First-principles data

Compound	Symmetry	System	Theory	Remark	Result
CoPd5	R32	Ru substituting for Co, 1 in 4	DFT-PBEsol	-	length of lattice vector a 4.696 Å; c-axis lattice parameter 13.36 Å; avg. dopant–NN distance (12 neighbors) 2.727 Å; volumetric strain based on volume per atom 0.676 %
W3V2C2N3	No. 156	Mo_W (site 3 of 3), 1 in every 12 substituted	DFT-PBEsol	-	ΔE_sub -0.20 eV
ordered In0.625Ga0.375Se0.5S0.5	No. 1	I_Se (site 2 of 4), 1 in every 8 substituted	optB86b-vdW	-	theoretical largest energy gap near the Fermi level 0.395 eV; theoretical energy gap between occupied and unoccupied states 0.000 eV
SnNbHfS6	No. 149	sheet, 2-layer	HSE06+D3(BJ)	-	mean density of states in a window of roughly ±0.2 eV centred on E_F 0.146 states/eV per atom
(100) Ir2LaB2C surface	No. 139	d_slab = 3.8 Å	v2-sregTM	doubtful	mean density of states in a window of roughly ±0.2 eV centred on E_F 0.641 states/eV per atom
Cr3HfTi2N6	P3m1	Mn substituting for Cr (site 1 of 3), 1 in 12	DFT-PBEsol	-	ΔE_sub 0.56 eV
Nb2WMo6	C2/m	-	DFT-HSE06	-	mean density of states in a window of roughly ±0.2 eV centred on E_F 0.408 states/eV per atom
RbCrSe2	R-3m	(11-20) surface, 5.7 Å film	r²SCAN+rVV10	-	largest single-site spin moment (m_max) 3.248 μB
Al9CaSr4	No. 166	-	r²SCAN+D3(BJ)	-	mean density of states in a window of roughly ±0.4 eV centred on E_F 0.410 states/eV per atom
Ba2ZrTiO6	Fm-3m	La substituting for Zr, 1 in 4	N12	doubtful: it includes the strain energy of another functional's geometry	ΔE_sub 4.05 eV
MnNa2GeO4	No. 7	V_Ge^{0}, 32-atom simulation cell	r²SCAN+rVV10	-	total spin moment m_s of the cell 16 μB; largest single-site spin moment (m_max) 3.171 μB
In6Ti5Hf	No. 71	V_In^{0} (next to 2 Hf, 4 In and 6 Ti), 36-atom host supercell, chemical potentials taken from the elemental phases	DFT-r2SCAN	-	formation energy 2.40 eV